Simulation summary

We ran PBEsol on interfacial O in the Rh(111)/N-TaN(0001) coincidence interface (N-terminated TaN, WC structure type) (A = 1.00 nm² per solute, coincidence lattice of 16:13 surface meshes, azimuthal rotation 13.9°, TaN strained by 1.5% and 1.5%) (remark: not checked against measurements; an idealized interface, with no sites tried inside the TaN) and found that its lowest segregation energy, referenced to an interstitial site in bulk Rh (negative values favour segregation) is -1.31 eV. We ran r2SCAN on O segregated at the Σ5 (310)[001] symmetric tilt grain boundary in fcc Rh (1 solute atom per 0.91 nm²) (remark: this method missed its lab check) and found that its lowest segregation energy, referenced to an interstitial site in bulk Rh (negative values favour segregation) is -1.35 eV. We ran RPBE on carbon at the coincidence-lattice interface between the (111) face of Rh and the (0001) face of Ti (one solute atom per 1.00 nm², with Ti strained 1.6% and 1.6% to fit a 16:13 surface-cell match at 13.9° rotation) (remark: not checked against measurements; an idealized interface, with no sites tried inside the Ti; a lower structure may exist) and found that its lowest segregation energy, referenced to an interstitial site in bulk Rh (negative values favour segregation) is -0.49 eV. When H at the Rh/TiN coincidence phase boundary with (111) planes facing each other and Ti-terminated TiN (preferred interstitial site, one solute in every 1.00 nm², 16:13 surface cells coincident, 13.9° twist, TiN lattice strained by -0.4% and -0.4%) is calculated with r2SCAN (remark: not checked against measurements; an idealized interface, with no sites tried inside the TiN), the ΔE_seg from a bulk Rh interstitial site (negative = attractive) is -0.32 eV.